Compound & Symmetry & Case & Method & Remark & Result \\
\hline
MoW₂N₃ & R32 & Ta_{W}, 25% Ta doping & PBE & - & density of states within about 0.4 eV of the Fermi level 0.518 states/eV per atom \\
TlAg & Pm3̄m & - & PBE & doubtful & density of states within about 0.4 eV of the Fermi level 0.343 states/eV per atom; energy of mixing from Tl and Ag in the Im-3m structure 122.5 meV/atom \\